At the PBE level, CoAl [P6̄m2, hexagonal] shows a total magnetic moment per atom of 0.37 μB per atom. At the PBE+U level, BiFeO₃ [R3c, rhombohedral] (remark: not the ground state) shows a total magnetic moment per atom of 1.00 μB per atom. Experiment gives BiFeO3 (perovskite) a saturation moment per atom of 0.01 μB (in a saturating field, 5 K, weak ferromagnetism of canted antiferromagnet, epitaxial film, SQUID magnetometry).